Compound	Space group	Case	observed	Theory	Result
SnO<sub>2</sub>	Pnma	-	SnO2 (rutile, P42/mnm): band gap = 3.7 eV (0 K)	HSE06	calculated direct gap E<sub>g</sub>^dir 3.28 eV
BiPtI	R-3m	-	-	r2SCAN+rVV10	density 10.17 g/cc; atomization energy per atom 3.54 eV per atom; DOS at E<sub>F</sub> 0.276 per eV per atom
KTl2	P63/mmc	-	-	r²SCAN	formation enthalpy -0.16 eV per atom
RaTl2Bi2Se2	R-3m	-	-	r2SCAN+rVV10	formation enthalpy -0.80 eV per atom
4H-SnS2	P63mc	temperature: 600, doping: 20	-	r²SCAN	n-type S²σ along the optimal axis normalised to the polycrystalline value 1.38
CuHgSeCl	Pbam	-	-	r²SCAN	formation enthalpy -0.47 eV per atom
K<sub>2</sub>CaSiO<sub>4</sub>	I-4	-	-	r²SCAN	formation enthalpy -2.68 eV per atom
KPdTlAs2	Cmcm	-	-	r2SCAN+rVV10	formation enthalpy -0.36 eV per atom
Pd<sub>3</sub>Sb	Fm-3m	-	-	r²SCAN	magnetic moment 0.00 Bohr magnetons per atom
KNa2B3O6	Cc	no spin	-	r²SCAN	formation enthalpy -2.43 eV per atom
Ca<sub>4</sub>Ga<sub>2</sub>N<sub>3</sub>H	P4mm	-	-	r2SCAN+rVV10	magnetic moment 0.00 Bohr magnetons per atom
Ca<sub>3</sub>La(BO<sub>3</sub>)<sub>3</sub>	Ama2	-	-	GGA-PBEsol	magnetic moment 0.00 Bohr magnetons per atom